Calculated properties

1. MgPbSe2 (P-3m1): DFT (PBEsol) elastic constant C13 38.62 GPa, elastic constant C33 117.3 GPa, elastic constant C44 37.07 GPa, ν_H 0.283, isotropic aggregate V_P 3.846 km s⁻¹, shear sound speed (polycrystalline) 2.116 km s⁻¹
2. K2InScS4 (P-3m1): DFT (PBEsol) elastic constant C13 26.73 GPa, elastic constant C33 89.97 GPa, elastic constant C44 26.95 GPa, ν_H 0.258, isotropic aggregate V_P 5.186 km s⁻¹, shear sound speed (polycrystalline) 2.964 km s⁻¹
3. WPt2Cu (P4/mmm): HISS+SOC elastic constant C13 190.0 GPa, elastic constant C33 312.4 GPa, elastic constant C44 150.2 GPa, ν_H 0.287, isotropic aggregate V_P 4.706 km s⁻¹, shear sound speed (polycrystalline) 2.572 km s⁻¹
4. HfZrZnGa (I-4m2): DFT (PBEsol) elastic constant C13 99.00 GPa, elastic constant C33 164.1 GPa, elastic constant C44 94.24 GPa, ν_H 0.314, isotropic aggregate V_P 4.434 km s⁻¹, shear sound speed (polycrystalline) 2.308 km s⁻¹
5. TaTiZnGa (I-4m2): HSE06 hybrid DFT elastic constant C13 114.9 GPa, elastic constant C33 194.7 GPa, elastic constant C44 126.0 GPa, ν_H 0.281, isotropic aggregate V_P 5.061 km s⁻¹, shear sound speed (polycrystalline) 2.793 km s⁻¹
6. Li4CaBi2 (R-3m): DFT (PBEsol) elastic constant C13 10.51 GPa, elastic constant C33 58.08 GPa, elastic constant C44 19.62 GPa, ν_H 0.174, isotropic aggregate V_P 3.514 km s⁻¹, shear sound speed (polycrystalline) 2.209 km s⁻¹
7. B5N2P2As (I-4m2): GFN1-xTB (tight binding) elastic constant C13 124.1 GPa, elastic constant C33 395.8 GPa, elastic constant C44 183.0 GPa, ν_H 0.192, calculated Vickers hardness (empirical relation) 24.68 GPa, isotropic aggregate V_P 10.72 km s⁻¹
8. HgAlSI (P3m1): DFT-LDA elastic constant C13 10.87 GPa, elastic constant C33 35.11 GPa, elastic constant C44 7.07 GPa, ν_H 0.283, isotropic aggregate V_P 2.812 km s⁻¹, shear sound speed (polycrystalline) 1.548 km s⁻¹
9. LaScS2 (P4/mmm): HSE06 hybrid DFT elastic constant C13 28.89 GPa, elastic constant C33 217.8 GPa, elastic constant C44 20.51 GPa, ν_H 0.311, isotropic aggregate V_P 5.545 km s⁻¹, shear sound speed (polycrystalline) 2.906 km s⁻¹
10. MgAg2SiS4 (P-42m): r2SCAN meta-GGA elastic constant C13 53.79 GPa, elastic constant C33 84.15 GPa, elastic constant C44 23.55 GPa, ν_H 0.366, isotropic aggregate V_P 4.832 km s⁻¹, shear sound speed (polycrystalline) 2.220 km s⁻¹
11. Sr2PdPt (R3m): HSE12 elastic constant C13 7.12 GPa, elastic constant C33 26.27 GPa, elastic constant C44 4.32 GPa, ν_H 0.344, isotropic aggregate V_P 2.504 km s⁻¹, shear sound speed (polycrystalline) 1.222 km s⁻¹
12. CsMgTlF4 (I4mm): HSE06 hybrid DFT elastic constant C13 15.86 GPa, elastic constant C33 32.96 GPa, elastic constant C44 5.50 GPa, ν_H 0.313
13. CaAl2C2 (P-3m1): DFT (PBEsol) elastic constant C13 50.06 GPa, elastic constant C33 244.9 GPa, elastic constant C44 108.8 GPa, ν_H 0.167, isotropic aggregate V_P 9.596 km s⁻¹, shear sound speed (polycrystalline) 6.070 km s⁻¹
14. MoNi2Al (P4/mmm): DFT (PBEsol) elastic constant C13 181.8 GPa, elastic constant C33 265.6 GPa, elastic constant C44 157.3 GPa, ν_H 0.299, isotropic aggregate V_P 6.510 km s⁻¹, shear sound speed (polycrystalline) 3.483 km s⁻¹
15. TiV2Mn3 (P4/mmm): DFT (PBEsol) elastic constant C13 120.6 GPa, elastic constant C33 444.8 GPa, elastic constant C44 74.63 GPa, largest single-site spin moment (m_max) 0.377 μ_B, ν_H 0.304, isotropic aggregate V_P 7.128 km s⁻¹
16. WSi (P4/nmm): DFT (PBEsol) elastic constant C13 177.0 GPa, elastic constant C33 444.2 GPa, elastic constant C44 218.4 GPa, ν_H 0.226, isotropic aggregate V_P 6.195 km s⁻¹, shear sound speed (polycrystalline) 3.686 km s⁻¹
17. MoRh2Zn (P4/mmm): DFT (PBEsol) elastic constant C13 184.3 GPa, elastic constant C33 303.2 GPa, elastic constant C44 147.6 GPa, orientationally averaged unscreened plasma frequency 6.461 eV, basal-plane Drude plasma energy ħω_p 6.566 eV, Drude plasma frequency for light polarized along c 6.247 eV
18. TaRhIr2 (P4/mmm): DFT (PBEsol) elastic constant C13 239.5 GPa, elastic constant C33 531.4 GPa, elastic constant C44 254.9 GPa, orientationally averaged unscreened plasma frequency 5.445 eV, basal-plane Drude plasma energy ħω_p 5.564 eV, Drude plasma frequency for light polarized along c 5.199 eV
19. BaCu2Si (R-3m): DFT (PBEsol) elastic constant C13 23.98 GPa, elastic constant C33 103.2 GPa, elastic constant C44 13.71 GPa, orientationally averaged unscreened plasma frequency 4.698 eV, basal-plane Drude plasma energy ħω_p 5.336 eV, Drude plasma frequency for light polarized along c 3.046 eV
20. Sc2ZnTiO6 (R-3): DFT (PBEsol) elastic constant C13 82.56 GPa, elastic constant C33 223.5 GPa, elastic constant C44 61.62 GPa, ν_H 0.311, isotropic aggregate V_P 7.363 km s⁻¹, shear sound speed (polycrystalline) 3.853 km s⁻¹
21. Al4NP3 (P-4m2): SG4 elastic constant C13 83.08 GPa, elastic constant C33 121.8 GPa, elastic constant C44 60.67 GPa, ν_H 0.296, calculated Vickers hardness (empirical relation) 7.451 GPa, isotropic aggregate V_P 8.094 km s⁻¹
22. VWP2 (P-3m1): DFT (PBEsol) elastic constant C13 167.2 GPa, elastic constant C33 468.2 GPa, elastic constant C44 250.0 GPa, orientationally averaged unscreened plasma frequency 4.253 eV, basal-plane Drude plasma energy ħω_p 3.917 eV, Drude plasma frequency for light polarized along c 4.857 eV
23. ZrAuCu (I4mm): r2SCAN meta-GGA elastic constant C13 125.8 GPa, elastic constant C33 235.2 GPa, elastic constant C44 54.12 GPa, orientationally averaged unscreened plasma frequency 2.068 eV, basal-plane Drude plasma energy ħω_p 2.283 eV, Drude plasma frequency for light polarized along c 1.553 eV
24. TaV2Ga (P4/mmm): HSE06 hybrid DFT elastic constant C13 119.9 GPa, elastic constant C33 302.1 GPa, elastic constant C44 81.72 GPa, ν_H 0.313, isotropic aggregate V_P 5.443 km s⁻¹, shear sound speed (polycrystalline) 2.841 km s⁻¹
25. stannite copper zinc silicon sulfide: DFT (PBEsol) elastic constant C13 75.87 GPa, elastic constant C33 122.0 GPa, elastic constant C44 51.36 GPa, ν_H 0.321, isotropic aggregate V_P 5.862 km s⁻¹, shear sound speed (polycrystalline) 3.013 km s⁻¹
26. AlB2N2P (I-4m2): DFT (PBEsol) elastic constant C13 137.0 GPa, elastic constant C33 397.0 GPa, elastic constant C44 199.2 GPa, ν_H 0.195, calculated Vickers hardness (empirical relation) 25.10 GPa, isotropic aggregate V_P 11.71 km s⁻¹
27. BaMgPd2 (R-3m): DFT (PBEsol) elastic constant C13 22.41 GPa, elastic constant C33 73.76 GPa, elastic constant C44 14.93 GPa, ν_H 0.280, isotropic aggregate V_P 3.373 km s⁻¹, shear sound speed (polycrystalline) 1.866 km s⁻¹
28. KMgAgTe2 (I-4m2): DFT (PBEsol) elastic constant C13 12.35 GPa, elastic constant C33 41.14 GPa, elastic constant C44 4.59 GPa, ν_H 0.335, isotropic aggregate V_P 2.744 km s⁻¹, shear sound speed (polycrystalline) 1.367 km s⁻¹
29. Ba2Cu2CoO2Se2 (I4/mmm): DFT (PBEsol) elastic constant C13 54.74 GPa, elastic constant C33 97.38 GPa, elastic constant C44 40.44 GPa, largest single-site spin moment (m_max) 1.803 μ_B, ν_H 0.285, isotropic aggregate V_P 4.316 km s⁻¹
30. MgHf2Sn (P4/mmm): r2SCAN meta-GGA elastic constant C13 72.48 GPa, elastic constant C33 143.5 GPa, elastic constant C44 81.53 GPa, ν_H 0.263, isotropic aggregate V_P 4.188 km s⁻¹, shear sound speed (polycrystalline) 2.376 km s⁻¹
31. FeBi2 (I4/mcm): DFT (PBEsol) elastic constant C13 61.35 GPa, elastic constant C33 128.5 GPa, elastic constant C44 19.29 GPa, largest single-site spin moment (m_max) 2.484 μ_B, ν_H 0.348, isotropic aggregate V_P 3.096 km s⁻¹
32. CuCNSe (P63mc): DFT (PBEsol) elastic constant C13 31.52 GPa, elastic constant C33 188.1 GPa, elastic constant C44 8.44 GPa, ν_H 0.359, isotropic aggregate V_P 4.303 km s⁻¹, shear sound speed (polycrystalline) 2.019 km s⁻¹